Relaxed structures from a DFT study of these cases:
- (1,3-cyclohexadiene)(methylcyclopentadienyl)iridium adsorbed on a full inhibitor layer of (dimethylamino)trimethylsilane (bound by SiMe3(NMe2) + H* → SiC3H9* + C2H7N; 0.7 per nm²) on methylated amorphous SiO2 (a model of SiOCH), with 2.8 Si-CH3 and 1.4 OH per nm²
- the reaction O-H* + Ir(MeCp)(chd) → O-Ir(chd)* + MeCpH (Ir(MeCp)(chd) = (1,3-cyclohexadiene)(methylcyclopentadienyl)iridium) at a full inhibitor layer of (dimethylamino)trimethylsilane (bound by SiMe3(NMe2) + H* → SiC3H9* + C2H7N; 0.7 per nm²) on methylated amorphous SiO2 (a model of SiOCH), with 2.8 Si-CH3 and 1.4 OH per nm²
- the reaction O-H* + Ir(MeCp)(chd) → O-Ir(MeCp)(chd·H)* (Ir(MeCp)(chd) = (1,3-cyclohexadiene)(methylcyclopentadienyl)iridium) at a full inhibitor layer of (dimethylamino)trimethylsilane (bound by SiMe3(NMe2) + H* → SiC3H9* + C2H7N; 0.7 per nm²) on methylated amorphous SiO2 (a model of SiOCH), with 2.8 Si-CH3 and 1.4 OH per nm²
- the reaction O-[C3H9Si]* + Ir(MeCp)(chd) → O-Ir(chd)* + [C3H9Si]MeCp (Ir(MeCp)(chd) = (1,3-cyclohexadiene)(methylcyclopentadienyl)iridium) at a full inhibitor layer of (dimethylamino)trimethylsilane (bound by SiMe3(NMe2) + H* → SiC3H9* + C2H7N; 0.7 per nm²) on methylated amorphous SiO2 (a model of SiOCH), with 2.8 Si-CH3 and 1.4 OH per nm²

They can include metastable forms and reference structures, such as a clean host or a free molecule. Learned potentials proposed many of the starting structures, and made any amorphous part.

A slab (C19H43IrO56Si30), relaxed in r2SCAN+rVV10 with the first 34 atoms held:
149
Lattice="12.0481 0 0 -0.1842 12.0409 0 0 0 30" pbc="T T F"
H 6.495 8.504 6
H 1.397 2.37 6.221
H 5.891 4.253 6.189
H 11.44 11.547 6.236
O 0.269 11.591 6.618
O 0.771 2.226 6.933
O 8.161 3.645 7.092
H 10.633 4.226 7.212
Si 6.606 3.958 7.436
Si 6.571 8.685 7.449
Si 0.771 0.764 7.654
O 7.192 10.182 7.744
H 2.94 4.14 7.884
Si 9.444 3.98 8.027
O 5.941 2.668 8.148
O 7.549 7.546 8.092
O 5.076 8.57 8.086
O 2.237 0.405 8.21
O 6.488 5.182 8.481
O 9.145 0.083 8.704
O 11.695 0.874 8.784
O 9.067 5.368 8.81
O 3.884 10.753 8.875
O 9.703 2.679 8.951
Si 7.654 6.183 8.968
Si 7.948 10.878 9.001
Si 3.326 0.06 9.346
Si 10.2 1.178 9.301
Si 4.285 9.267 9.312
O 8.806 9.659 9.647
O 2.968 8.441 9.835
O 6.863 11.426 10.101
O 5.329 9.28 10.562
O 2.308 11.819 10.685
Si 3.02 4.299 9.33
O 3.023 5.894 9.466
O 4.473 1.163 9.662
Si 5.369 2.512 9.672
O 4.387 3.744 9.991
O 1.805 3.604 10.15
O 7.298 6.465 10.513
Si 2.851 7.023 10.577
O 6.534 2.621 10.818
O 10.326 1.086 10.902
Si 9.198 9.475 11.213
O 1.404 6.789 11.276
O 11.727 3.264 11.533
O 10.677 10.02 11.476
O 4.129 7.036 11.588
Si 1.297 3.318 11.663
O 9.013 7.961 11.72
Si 7.094 11.467 11.716
Si 10.467 2.336 11.921
O 9.041 3.158 11.86
Si 4.967 8.403 11.919
Si 7.584 2.409 12.041
Si 7.667 7.086 11.951
Si 1.999 0.298 12.129
O 7.942 0.843 12.062
O 8.171 10.344 12.097
O 1.965 1.932 12.211
O 0.307 11.839 12.319
O 6.405 7.965 12.519
O 1.683 4.577 12.643
Si 1.15 6.123 12.739
Si 11.432 10.609 12.775
O 5.865 11.276 12.75
O 3.977 9.255 12.869
O 7.982 5.947 13.026
O 11.69 6.131 13.336
O 0.286 9.367 13.277
O 2.724 11.621 13.262
O 10.759 1.824 13.409
O 7.094 2.747 13.55
H 9.247 3.893 13.741
O 1.922 7.174 13.728
O 10.4 11.237 13.873
Si 3.349 10.288 13.953
Si 1.13 8.481 14.34
Si 5.964 11.248 14.417
Si 10.347 0.701 14.497
O 9.197 4.29 14.621
Si 8.497 5.769 14.564
H 7.047 9.102 14.687
H 8.267 10.368 14.76
O 8.799 0.995 14.854
Si 7.405 1.856 14.921
Si 11.277 6.485 14.911
O 9.693 6.834 14.912
O 2.264 9.496 14.88
O 6.244 0.724 14.95
O 4.522 10.724 14.951
C 7.254 10.108 15.056
O 0.04 7.859 15.36
H 6.23 5.484 15.471
H 11.689 4.151 15.573
H 3.002 6.1 15.593
C 7.125 6.045 15.742
H 6.858 7.104 15.733
O 11.291 0.887 15.769
C 11.777 5.127 16.051
H 7.197 10.089 16.148
H 4.267 8.365 16.318
H 0.757 5.287 16.387
C 7.285 2.777 16.503
H 6.424 3.444 16.529
C 3.583 6.24 16.491
H 1.667 11.377 16.628
H 8.182 3.355 16.713
H 7.396 5.79 16.767
H 10.975 9.99 16.802
H 2.382 3.751 16.922
H 11.143 5.117 16.942
C 4.262 7.434 16.865
H 2 1.064 16.961
H 4.048 3.184 16.997
C 1.517 0.14 17.288
Si 11.715 0.323 17.268
H 7.151 2.034 17.294
C 3.316 3.84 17.479
C 3.798 5.253 17.505
C 10.671 10.734 17.544
H 9.586 10.849 17.473
H 0.05 7.317 17.799
C 4.909 7.195 18.114
H 11.653 2.563 18.301
H 1.697 11.956 18.294
H 10.082 1.768 18.436
C 11.161 1.606 18.497
H 3.147 3.466 18.49
C 4.65 5.837 18.507
Ir 2.772 6.95 18.498
H 1.375 9.406 18.468
H 10.897 10.324 18.531
C 0.695 7.319 18.667
H 5.511 7.905 18.66
C 1.43 8.488 19.041
H 0.667 5.208 19.071
H 5.042 5.333 19.377
H 11.398 1.313 19.523
C 1.038 6.158 19.451
C 2.346 8.25 20.129
H 3.072 9.039 20.314
C 1.099 6.256 20.963
H 1.587 5.361 21.355
H 0.083 6.264 21.378
C 1.873 7.516 21.369
H 2.741 7.256 21.979
H 1.252 8.183 21.98

A slab (C19H43IrO56Si30), relaxed in r2SCAN+rVV10 with the first 34 atoms held:
149
Lattice="12.0481 0 0 -0.1842 12.0409 0 0 0 30" pbc="T T F"
H 6.495 8.504 6
H 1.397 2.37 6.221
H 5.891 4.253 6.189
H 11.44 11.547 6.236
O 0.269 11.591 6.618
O 0.771 2.226 6.933
O 8.161 3.645 7.092
H 10.633 4.226 7.212
Si 6.606 3.958 7.436
Si 6.571 8.685 7.449
Si 0.771 0.764 7.654
O 7.192 10.182 7.744
H 2.94 4.14 7.884
Si 9.444 3.98 8.027
O 5.941 2.668 8.148
O 7.549 7.546 8.092
O 5.076 8.57 8.086
O 2.237 0.405 8.21
O 6.488 5.182 8.481
O 9.145 0.083 8.704
O 11.695 0.874 8.784
O 9.067 5.368 8.81
O 3.884 10.753 8.875
O 9.703 2.679 8.951
Si 7.654 6.183 8.968
Si 7.948 10.878 9.001
Si 3.326 0.06 9.346
Si 10.2 1.178 9.301
Si 4.285 9.267 9.312
O 8.806 9.659 9.647
O 2.968 8.441 9.835
O 6.863 11.426 10.101
O 5.329 9.28 10.562
O 2.308 11.819 10.685
Si 3.015 4.298 9.331
O 3.011 5.893 9.465
O 4.473 1.164 9.663
Si 5.367 2.516 9.669
O 4.384 3.746 9.989
O 1.805 3.598 10.157
O 7.3 6.473 10.51
Si 2.851 7.022 10.579
O 6.538 2.635 10.806
O 10.325 1.085 10.904
Si 9.201 9.489 11.215
O 1.412 6.787 11.292
O 11.733 3.251 11.548
O 10.673 10.045 11.496
O 4.14 7.029 11.579
Si 1.304 3.311 11.673
O 9.024 7.973 11.715
Si 7.087 11.471 11.716
Si 10.47 2.326 11.935
O 9.044 3.152 11.878
Si 7.682 7.092 11.943
Si 4.977 8.395 11.917
Si 7.577 2.416 12.036
Si 2.008 0.292 12.131
O 7.929 0.851 12.054
O 8.168 10.352 12.1
O 1.979 1.926 12.22
O 0.316 11.842 12.343
O 6.416 7.959 12.518
O 1.689 4.57 12.652
Si 1.158 6.116 12.755
Si 11.433 10.617 12.801
O 5.859 11.278 12.751
O 3.99 9.234 12.88
O 8.022 5.946 13
O 2.74 11.597 13.248
O 0.282 9.364 13.289
O 10.765 1.813 13.424
O 11.695 6.128 13.35
O 7.058 2.764 13.534
H 9.223 3.878 13.726
O 1.931 7.168 13.742
O 10.422 11.248 13.918
Si 3.359 10.268 13.958
Si 1.132 8.473 14.345
Si 5.955 11.263 14.418
Si 10.309 0.711 14.522
Si 8.5 5.759 14.547
O 9.176 4.271 14.608
H 7.041 9.129 14.726
H 8.266 10.39 14.73
O 8.745 0.995 14.796
O 6.198 0.746 14.939
Si 7.367 1.87 14.904
Si 11.289 6.479 14.929
O 9.697 6.804 14.944
O 2.268 9.488 14.885
O 4.523 10.718 14.957
C 7.261 10.144 15.061
H 2.069 0.753 15.196
H 6.212 5.428 15.319
O 0.047 7.856 15.374
C 7.061 6.029 15.649
H 6.763 7.079 15.605
H 1.791 2.414 15.727
H 11.394 4.172 15.757
O 11.114 0.926 15.876
C 1.871 1.379 16.068
H 0.86 5.057 16.063
C 11.818 5.13 16.057
H 4.162 4.243 16.153
H 3.958 6.935 16.182
H 7.233 10.157 16.154
C 7.274 2.773 16.499
H 6.384 3.398 16.582
H 2.75 1.304 16.714
H 8.156 3.383 16.68
H 7.266 5.789 16.691
H 0.469 10.434 16.675
Si 0.324 0.83 16.942
C 3.59 4.83 16.855
C 3.486 6.256 16.876
H 11.505 5.347 17.081
H 7.21 2.012 17.281
C 0.274 11.107 17.512
H 1.146 8.196 17.714
C 2.805 4.32 17.926
C 2.603 6.647 17.945
H 2.803 8.774 17.875
H 11.401 10.776 17.997
H 11.924 2.996 18.056
H 2.686 3.282 18.19
H 6.529 7.363 18.222
C 2.096 8.021 18.226
H 1.092 10.983 18.226
C 11.959 1.951 18.37
C 2.211 5.431 18.601
H 7.115 4.93 18.685
H 10.988 1.691 18.798
Ir 4.373 5.696 18.817
C 6.106 6.896 19.109
H 0.657 1.865 19.165
C 6.426 5.501 19.296
H 1.939 8.171 19.294
H 1.555 5.37 19.456
H 5.538 8.756 19.991
C 5.631 4.877 20.307
C 5.994 7.816 20.309
H 5.674 3.811 20.495
H 6.996 8.066 20.681
C 4.69 5.781 20.92
C 5.149 7.144 21.398
H 3.926 5.314 21.536
H 4.271 7.75 21.635
H 5.714 7.039 22.332

A slab (C19H43IrO56Si30), relaxed in r2SCAN+rVV10 with the first 34 atoms held:
149
Lattice="12.0481 0 0 -0.1842 12.0409 0 0 0 30" pbc="T T F"
H 6.495 8.504 6
H 1.397 2.37 6.221
H 5.891 4.253 6.189
H 11.44 11.547 6.236
O 0.269 11.591 6.618
O 0.771 2.226 6.933
O 8.161 3.645 7.092
H 10.633 4.226 7.212
Si 6.606 3.958 7.436
Si 6.571 8.685 7.449
Si 0.771 0.764 7.654
O 7.192 10.182 7.744
H 2.94 4.14 7.884
Si 9.444 3.98 8.027
O 5.941 2.668 8.148
O 7.549 7.546 8.092
O 5.076 8.57 8.086
O 2.237 0.405 8.21
O 6.488 5.182 8.481
O 9.145 0.083 8.704
O 11.695 0.874 8.784
O 9.067 5.368 8.81
O 3.884 10.753 8.875
O 9.703 2.679 8.951
Si 7.654 6.183 8.968
Si 7.948 10.878 9.001
Si 3.326 0.06 9.346
Si 10.2 1.178 9.301
Si 4.285 9.267 9.312
O 8.806 9.659 9.647
O 2.968 8.441 9.835
O 6.863 11.426 10.101
O 5.329 9.28 10.562
O 2.308 11.819 10.685
Si 3.02 4.299 9.33
O 3.025 5.894 9.465
O 4.474 1.163 9.662
Si 5.369 2.513 9.671
O 4.386 3.744 9.991
O 1.804 3.605 10.149
O 7.298 6.467 10.513
Si 2.85 7.023 10.576
O 6.534 2.624 10.817
O 10.325 1.086 10.902
Si 9.197 9.477 11.214
O 1.402 6.786 11.273
O 11.728 3.263 11.534
O 10.675 10.024 11.478
O 4.128 7.036 11.589
Si 1.299 3.318 11.663
O 9.013 7.963 11.72
Si 7.093 11.469 11.716
Si 10.467 2.336 11.921
O 9.041 3.159 11.859
Si 4.967 8.403 11.919
Si 7.583 2.412 12.04
Si 7.667 7.087 11.951
Si 1.999 0.299 12.128
O 7.94 0.847 12.061
O 8.17 10.347 12.098
O 1.969 1.933 12.211
O 0.304 11.846 12.316
O 6.405 7.964 12.519
O 1.685 4.577 12.643
Si 1.148 6.122 12.736
Si 11.432 10.615 12.775
O 5.864 11.279 12.751
O 3.979 9.256 12.87
O 7.984 5.946 13.023
O 11.69 6.127 13.338
O 0.294 9.377 13.272
O 2.721 11.618 13.263
O 10.757 1.827 13.41
O 7.093 2.753 13.549
H 9.251 3.893 13.743
O 1.921 7.177 13.721
O 10.405 11.242 13.878
Si 3.35 10.287 13.954
Si 1.131 8.485 14.334
Si 5.963 11.255 14.417
Si 10.342 0.705 14.5
O 9.201 4.293 14.621
Si 8.498 5.77 14.562
H 7.041 9.11 14.7
O 8.791 0.994 14.846
H 8.266 10.372 14.754
O 6.236 0.732 14.949
Si 7.401 1.86 14.919
Si 11.277 6.488 14.911
O 9.693 6.837 14.909
O 2.269 9.492 14.883
O 4.521 10.728 14.952
C 7.254 10.118 15.059
O 0.037 7.866 15.351
H 6.234 5.475 15.467
H 3.055 6.197 15.533
H 11.69 4.16 15.598
C 7.124 6.046 15.736
H 6.849 7.102 15.719
O 11.273 0.901 15.779
C 11.777 5.142 16.065
H 7.204 10.108 16.151
H 0.755 5.306 16.404
H 4.306 8.393 16.449
C 7.294 2.778 16.504
H 6.438 3.451 16.539
C 3.616 6.261 16.452
H 1.714 11.48 16.48
H 4.056 3.182 16.685
H 8.197 3.348 16.71
H 2.39 3.745 16.716
H 11.043 9.983 16.741
H 7.394 5.801 16.764
H 2.011 1.143 16.928
C 4.287 7.428 16.934
H 11.139 5.141 16.953
C 1.565 0.185 17.205
Si 11.76 0.314 17.25
C 3.341 3.792 17.247
H 7.16 2.033 17.292
C 3.821 5.199 17.383
C 10.761 10.701 17.515
H 9.671 10.799 17.498
H 0.077 7.377 17.752
H 1.599 9.368 17.835
H 3.209 3.326 18.224
C 4.946 7.094 18.162
H 1.782 11.938 18.18
H 11.667 2.531 18.326
C 4.626 5.721 18.445
C 11.216 1.555 18.526
H 10.131 1.681 18.517
Ir 2.793 6.939 18.464
H 11.042 10.266 18.478
C 0.764 7.534 18.571
H 5.581 7.739 18.746
C 1.612 8.694 18.689
H 4.959 5.161 19.306
H 11.51 1.25 19.533
H 0.552 5.562 19.54
C 1.031 6.534 19.558
C 1.815 9.361 20.033
H 2.667 10.042 19.964
H 0.942 9.981 20.283
C 2.085 6.918 20.467
H 2.469 6.125 21.105
C 2.061 8.293 21.107
H 3.013 8.467 21.613
H 1.287 8.327 21.884

A slab (C7H28O56Si30), relaxed in r2SCAN+rVV10 with the first 34 atoms held:
121
Lattice="12.0481 0 0 -0.1842 12.0409 0 0 0 27.5" pbc="T T F"
H 6.495 8.504 6
H 1.397 2.37 6.221
H 5.891 4.253 6.189
H 11.44 11.547 6.235
O 0.269 11.591 6.618
O 0.771 2.226 6.933
O 8.161 3.645 7.092
H 10.633 4.226 7.212
Si 6.606 3.958 7.436
Si 6.571 8.685 7.449
Si 0.771 0.764 7.654
O 7.192 10.182 7.743
H 2.94 4.14 7.884
Si 9.444 3.98 8.027
O 5.941 2.668 8.148
O 7.549 7.546 8.092
O 5.076 8.57 8.086
O 2.237 0.405 8.21
O 6.488 5.182 8.481
O 9.145 0.083 8.704
O 11.695 0.874 8.784
O 9.067 5.368 8.81
O 3.884 10.753 8.875
O 9.703 2.679 8.951
Si 7.654 6.183 8.968
Si 7.948 10.878 9
Si 3.326 0.06 9.347
Si 10.2 1.178 9.301
Si 4.285 9.267 9.312
O 8.806 9.659 9.647
O 2.968 8.441 9.835
O 6.863 11.426 10.101
O 5.329 9.28 10.562
O 2.308 11.819 10.685
Si 3.018 4.298 9.33
O 3.013 5.893 9.469
O 4.473 1.164 9.662
Si 5.367 2.514 9.67
O 4.386 3.746 9.99
O 1.805 3.598 10.15
O 7.305 6.461 10.517
Si 2.848 7.024 10.58
O 6.534 2.622 10.814
O 10.326 1.089 10.903
Si 9.202 9.479 11.212
O 1.406 6.793 11.29
O 11.726 3.268 11.533
O 10.682 10.024 11.474
O 4.132 7.033 11.585
Si 1.297 3.317 11.664
O 9.019 7.966 11.718
Si 7.094 11.466 11.715
Si 10.467 2.339 11.922
O 9.038 3.158 11.866
Si 4.968 8.402 11.918
Si 7.58 2.409 12.039
Si 7.674 7.091 11.952
Si 2.004 0.295 12.132
O 7.939 0.844 12.065
O 8.175 10.347 12.096
O 1.961 1.929 12.213
O 0.316 11.828 12.333
O 6.407 7.963 12.516
O 1.686 4.575 12.643
O 5.865 11.27 12.744
Si 1.157 6.121 12.753
Si 11.429 10.605 12.782
O 3.977 9.251 12.868
O 8.004 5.966 13.038
O 0.262 9.353 13.297
O 2.736 11.62 13.261
O 10.764 1.827 13.41
O 11.699 6.127 13.362
O 7.082 2.751 13.545
O 1.931 7.173 13.739
H 9.21 3.889 13.754
O 10.391 11.242 13.869
Si 3.354 10.284 13.955
Si 1.133 8.477 14.348
Si 5.966 11.242 14.41
Si 10.34 0.705 14.494
O 9.167 4.284 14.635
Si 8.502 5.778 14.579
H 7.092 9.114 14.628
H 8.278 10.402 14.776
O 6.242 0.718 14.942
O 8.794 1.011 14.851
Si 7.393 1.857 14.915
Si 11.303 6.477 14.942
O 2.262 9.502 14.879
O 4.529 10.717 14.95
O 9.714 6.811 14.963
C 7.266 10.109 15.04
H 6.232 5.472 15.44
O 0.066 7.849 15.391
H 11.445 4.156 15.743
C 7.101 6.065 15.73
H 6.815 7.118 15.692
O 11.273 0.879 15.779
H 0.875 5.072 16.097
C 11.832 5.121 16.067
H 7.184 10.048 16.128
C 7.246 2.769 16.5
H 6.344 3.38 16.528
H 8.109 3.395 16.709
H 10.77 9.954 16.652
H 1.534 11.279 16.711
H 7.358 5.829 16.764
H 11.483 5.311 17.085
H 1.897 0.921 17.211
Si 11.575 0.237 17.277
H 7.155 2.018 17.288
H 9.39 10.823 17.33
C 10.468 10.666 17.425
C 1.178 12.033 17.416
H 9.887 1.646 18.405
H 11.468 2.431 18.409
H 10.649 10.195 18.394
H 1.456 11.702 18.42
C 10.959 1.472 18.527
H 11.128 1.126 19.55

A slab (C19H43IrO56Si30), relaxed in r2SCAN+rVV10 with the first 34 atoms held:
149
Lattice="12.0481 0 0 -0.1842 12.0409 0 0 0 30" pbc="T T F"
H 6.495 8.504 6
H 1.397 2.37 6.221
H 5.891 4.253 6.189
H 11.44 11.547 6.235
O 0.269 11.591 6.618
O 0.771 2.226 6.933
O 8.161 3.645 7.092
H 10.633 4.226 7.212
Si 6.606 3.958 7.436
Si 6.571 8.685 7.449
Si 0.771 0.764 7.654
O 7.192 10.182 7.744
H 2.94 4.14 7.884
Si 9.444 3.98 8.027
O 5.941 2.668 8.148
O 7.549 7.546 8.092
O 5.076 8.57 8.086
O 2.237 0.405 8.21
O 6.488 5.182 8.481
O 9.145 0.083 8.704
O 11.695 0.874 8.784
O 9.067 5.368 8.81
O 3.884 10.753 8.875
O 9.703 2.679 8.951
Si 7.654 6.183 8.968
Si 7.948 10.878 9.001
Si 3.326 0.06 9.346
Si 10.2 1.178 9.301
Si 4.285 9.267 9.312
O 8.806 9.659 9.647
O 2.968 8.441 9.835
O 6.863 11.426 10.101
O 5.329 9.28 10.562
O 2.308 11.819 10.685
Si 3.033 4.286 9.319
O 3.069 5.883 9.442
O 4.475 1.158 9.663
Si 5.369 2.509 9.663
O 4.388 3.736 9.998
O 1.816 3.558 10.109
O 7.314 6.371 10.546
Si 2.865 7.011 10.544
O 6.544 2.636 10.778
O 10.352 1.099 10.903
O 1.392 6.749 11.177
Si 9.181 9.468 11.209
O 11.756 3.274 11.529
O 10.661 9.986 11.525
Si 1.324 3.286 11.629
O 4.116 7.043 11.591
O 9.003 7.936 11.62
O 9.059 3.2 11.723
Si 7.097 11.497 11.731
Si 10.462 2.383 11.894
Si 4.987 8.392 11.92
O 7.947 0.884 12.028
Si 7.626 2.464 11.97
Si 7.699 7.035 11.969
Si 1.962 0.263 12.121
O 8.155 10.346 12.097
O 1.954 1.897 12.213
O 0.272 11.804 12.316
O 6.419 7.925 12.5
O 1.78 4.554 12.566
Si 1.175 6.075 12.634
Si 11.383 10.605 12.825
O 5.907 11.332 12.83
O 4.051 9.248 12.927
O 11.726 5.99 13.241
O 8.102 6.06 13.185
O 2.645 11.537 13.249
O 10.705 1.883 13.401
O 0.18 9.365 13.435
O 7.145 2.867 13.462
O 1.904 7.169 13.603
H 10.064 8.337 13.904
O 10.358 11.289 13.89
H 5.488 5.326 13.984
H 8.451 9.015 14.023
Si 3.315 10.249 13.974
Si 1.086 8.38 14.348
Si 10.259 0.755 14.466
C 9.157 8.351 14.506
Si 5.86 11.438 14.496
H 3.301 3.883 14.554
Si 8.574 6.608 14.689
H 4.259 7.432 14.657
O 8.691 0.996 14.76
Si 7.384 1.987 14.834
O 6.117 0.964 14.92
H 4.831 3.153 14.94
C 4.856 5.307 14.866
Si 11.519 6.064 14.889
O 2.26 9.379 14.881
O 4.41 10.866 14.967
C 4.184 3.99 15.195
O 9.954 5.826 15.165
C 4.217 6.52 15.237
O 0.076 7.566 15.342
H 8.09 10.624 15.274
H 0.081 3.764 15.464
H 1.494 4.836 15.523
H 9.415 8.771 15.479
H 6.824 9.388 15.451
C 7.044 10.456 15.497
O 11.122 0.983 15.794
C 0.431 4.758 15.755
O 7.494 6.359 15.805
H 8.452 3.672 16.222
H 1.663 11.613 16.219
C 7.547 3.064 16.302
H 6.714 3.759 16.42
H 6.857 10.784 16.526
C 3.631 6.523 16.562
H 11.16 10.012 16.624
H 1.947 1.273 16.675
C 3.795 3.947 16.677
Ir 5.696 6.247 16.653
H 2.788 3.537 16.819
H 0.322 4.859 16.838
C 1.556 0.299 16.98
H 3.171 7.412 16.976
Si 11.757 0.353 17.179
H 7.625 2.449 17.203
H 4.47 3.284 17.228
C 3.871 5.322 17.294
H 8.681 7.591 17.378
C 10.877 10.683 17.439
H 9.784 10.702 17.488
H 9.874 5.137 17.816
H 2.056 0.014 17.909
H 6.197 8.634 18.083
C 6.631 7.647 18.178
C 8.115 7.437 18.298
H 11.624 2.514 18.363
H 3.627 5.351 18.352
H 11.244 10.242 18.369
C 11.256 1.503 18.556
H 10.167 1.558 18.638
C 9.527 5.304 18.843
C 8.235 6.032 18.814
C 5.984 6.562 18.793
H 8.516 8.143 19.04
C 7.009 5.562 19.125
H 9.438 4.336 19.335
H 10.304 5.885 19.349
H 5.022 6.613 19.286
H 11.651 1.179 19.522
H 6.791 4.574 19.513

A slab (C13H35IrO56Si30), relaxed in r2SCAN+rVV10 with the first 34 atoms held:
135
Lattice="12.0481 0 0 -0.1842 12.0409 0 0 0 30" pbc="T T F"
H 6.495 8.504 6
H 1.397 2.37 6.221
H 5.891 4.253 6.189
H 11.44 11.547 6.235
O 0.269 11.591 6.618
O 0.771 2.226 6.933
O 8.161 3.645 7.092
H 10.633 4.226 7.212
Si 6.606 3.958 7.436
Si 6.571 8.685 7.449
Si 0.771 0.764 7.654
O 7.192 10.182 7.744
H 2.94 4.14 7.884
Si 9.444 3.98 8.027
O 5.941 2.668 8.148
O 7.549 7.546 8.092
O 5.076 8.57 8.086
O 2.237 0.405 8.21
O 6.488 5.182 8.481
O 9.145 0.083 8.704
O 11.695 0.874 8.784
O 9.067 5.368 8.81
O 3.884 10.753 8.875
O 9.703 2.679 8.951
Si 7.654 6.183 8.968
Si 7.948 10.878 9.001
Si 3.326 0.06 9.346
Si 10.2 1.178 9.301
Si 4.285 9.267 9.312
O 8.806 9.659 9.647
O 2.968 8.441 9.835
O 6.863 11.426 10.101
O 5.329 9.28 10.562
O 2.308 11.819 10.685
Si 3.029 4.286 9.32
O 3.065 5.884 9.442
O 4.475 1.159 9.664
Si 5.368 2.512 9.661
O 4.384 3.736 9.997
O 1.814 3.561 10.115
O 7.328 6.37 10.55
Si 2.864 7.011 10.546
O 6.553 2.656 10.76
O 10.365 1.105 10.903
O 1.393 6.742 11.185
Si 9.183 9.482 11.21
O 10.66 10.01 11.527
Si 1.337 3.286 11.641
O 11.769 3.271 11.559
O 4.118 7.043 11.59
O 9.014 7.948 11.625
O 9.072 3.205 11.736
Si 7.097 11.508 11.731
Si 10.471 2.379 11.91
Si 4.993 8.391 11.924
O 7.957 0.896 11.987
Si 7.631 2.473 11.954
Si 7.71 7.045 11.966
Si 1.976 0.264 12.123
O 8.152 10.353 12.099
O 1.975 1.898 12.22
O 0.285 11.813 12.332
O 6.429 7.927 12.495
O 1.803 4.554 12.576
Si 1.189 6.071 12.647
Si 11.393 10.613 12.829
O 5.915 11.368 12.841
O 4.074 9.241 12.944
O 8.127 6.087 13.196
O 2.67 11.523 13.227
O 11.749 5.969 13.275
O 10.708 1.872 13.419
O 7.118 2.865 13.437
O 0.184 9.359 13.422
O 1.92 7.178 13.601
H 10.114 8.391 13.918
O 10.383 11.286 13.912
H 8.499 9.07 14.038
Si 3.332 10.246 13.978
H 4.156 5.864 14.075
Si 1.095 8.386 14.343
Si 10.223 0.745 14.474
C 9.203 8.399 14.514
Si 5.856 11.466 14.51
H 4.791 3.524 14.582
O 8.638 0.953 14.669
Si 8.627 6.662 14.668
Si 7.377 1.99 14.808
H 3.063 3.635 14.776
O 6.092 0.994 14.945
Si 11.537 6.064 14.921
O 2.26 9.391 14.879
O 4.407 10.885 14.973
C 4.138 5.473 15.089
C 4.013 3.973 15.204
O 9.96 5.855 15.184
H 1.806 0.15 15.326
O 0.099 7.567 15.347
H 8.076 10.642 15.325
H 6.809 9.396 15.402
H 0.043 3.762 15.499
H 9.453 8.795 15.499
C 7.024 10.462 15.505
H 1.466 4.81 15.698
C 0.386 4.746 15.833
O 7.47 6.491 15.766
O 10.954 0.992 15.874
H 3.21 7.344 15.886
H 1.847 1.771 16.001
H 8.637 3.563 16.143
C 3.615 6.364 16.099
C 7.664 3.076 16.248
C 1.697 0.718 16.251
H 6.919 3.869 16.338
Ir 5.682 6.146 16.286
H 11.55 10.113 16.356
H 6.801 10.733 16.542
C 4.177 3.556 16.67
H 4.867 2.716 16.759
H 2.505 0.41 16.917
H 0.177 4.834 16.901
Si 0.01 0.446 16.978
H 3.227 3.221 17.101
H 7.677 2.489 17.169
C 11.546 10.681 17.29
C 3.924 5.969 17.427
C 4.671 4.746 17.474
H 10.569 10.532 17.757
H 0.253 10.239 17.945
H 11.98 2.517 18.316
H 3.75 6.626 18.27
H 5.158 4.513 18.418
C 11.812 1.457 18.519
H 10.796 1.348 18.905
H 0.457 1.153 19.307
